TASK predicts that O at an interstitial site near the interface between (1$\bar{1}$00)-oriented 4H-SiC and its SiO$_{2}$ overlayer (0.1 Å into amorphous SiO$_{2}$ from interface 2, bonded to 1 C + 2 Si at charge +2 and to 2 Si at charge -2) (remark: one site in one model; a metastable level in HSE06; its rebonding leaves an atom further out short of a bond; its depth differs with its charge; the same calculation in HSE06 missed its lab check) has an E(0/-1) − E$_{V}$ in terms of the 4H-SiC valence band edge of 2.61 eV and an E(-1/-2) − E$_{V}$ in terms of the 4H-SiC valence band edge of 1.18 eV.

rev-vdW-DF2 gives an ordered monolayer of the sulfonic acid C6H6O3S (R-SO3H → RSO3* + ½ H2, R = phenyl) on (0001) face of bare cobalt (areal density 3.17 nm⁻², 1-molecule supercell) (remark: this kind of calculation missed its lab check) a monolayer height, measured from the uncoated surface's highest atom to the molecules' highest atom with H omitted of 5.6 Å.

LAK on r²SCAN geometries gives a Ga atom (with a share of the trapped electrons; neighbours O at 1.86, 1.91 and 1.96 Å; nearest metal Ga at 2.42 Å; 1.7 Å from the defect) at an O vacancy (charge 0; the missing O was bonded to 3 Ga; nearest metals Ga at 1.7 Å, Ga at 2.2 Å, Ga at 2.2 Å, Ga at 3.4 Å and Ga at 3.5 Å) in indium gallium oxide (amorphous, 1 In per 5 Ga) (remark: such values missed their lab check; a learned potential made the glass; includes a lasting rearrangement of the glass; the sign means little, as η is near 1) a ⁷¹Ga C_Q of -19.2 MHz and an asymmetry parameter η of the electric field gradient tensor of 0.92.

DD-PBE0 on HSE06 geometries predicts that a complex of boron substituting for silicon and yttrium substituting for hafnium in HfSiO$_{4}$ in #141 (q = -1, S = 1/2, approximate Cs symmetry) has a total net spin on boron atoms of -0.01 electrons, a total net spin on hafnium atoms of 0.00 electrons, a total net spin on oxygen atoms of 1.00 electrons, a total net spin on silicon atoms of 0.00 electrons and a total net spin on yttrium atoms of 0.01 electrons.